DFT results

| Compound | Space group | System | Method | Remark | Result |
|---|---|---|---|---|---|
| ordered Sn0.5Ge0.5O2 | Cmmm | under biaxial strain of +1% in the (001) plane | GW (G0W0@PBE) | - | theoretical E_gap 2.5 eV |
| YRh3C (yttrium rhodium carbide) | Pm-3m | uniaxial [111] strain of +3%, laterally clamped | GGA-PBEsol | - | lowest zone-centre optic mode frequency (negative when imaginary) 94.07 cm⁻¹ |
| Bi2FeAlO6 (bismuth iron aluminum oxide) | R3 | under biaxial strain of +1% in the (0001) plane | MACE-MPA-0 (machine-learned potential) | not the ground state | E(ε) − E(0) 2.266 meV atom⁻¹; average in-plane stress (tensile positive) 2.953 GPa |
| AgCuIn2S4 | I-4 | - | MACE-MPA-0 (machine-learned potential) | - | V/N 24 Å3/atom |
| Hf3ZrCN3 | R3m | +1% axial strain in the [0001] direction | DFT-LDA | - | V/N 12 Å3/atom |
| Ga2Al2AsP3 | Fmm2 | +2% uniaxial strain along [010] | GFN1-xTB (tight binding) | - | E(ε) − E(0) 2.420 meV atom⁻¹; uniaxial tensile stress (negative in compression) 1.740 GPa |
| Si3P4 | P63/m | - | GGA-PBE | - | theoretical density 2.268 g/cm³; average distance from each atom to its closest neighbor 2.255 Å; a 9.786 Å; c-axis length 3.676 Å; average distance from the P site to its 3 nearest neighbors 2.258 Å |
| bismuth telluride (Bi2Te3) | - | isolated sheet, uniaxial Δa/a_0 = +3%, with a the shortest lattice vector | GGA-PBEsol | - | ionization potential 5.5 eV |
| CuPt-ordered In0.5Ga0.5Sb | - | 1.5 GPa | GGA-PBE | - | V/N 32 Å3/atom |
| FeCoSi (iron cobalt silicide) | P-3m1 | under biaxial strain of +2.4% in the (0001) plane | GGA-PBE | - | largest local magnetic moment (spin contribution) 2.729 Bohr magnetons; average in-plane stress (tensile positive) 9.970 GPa |
| W3CrO12 (tungsten chromium oxide) | Pmm2 | - | SevenNet-l3i5 (machine-learned potential) | without LO-TO splitting | highest phonon wavenumber at q = 0 (without LO–TO splitting) 1038 cm⁻¹ |
| Ir-Ni-Cu compound IrNi2Cu | I4/mmm | - | GGA-PBE | doubtful | magnetic moment per atom 0.2 Bohr magnetons per atom |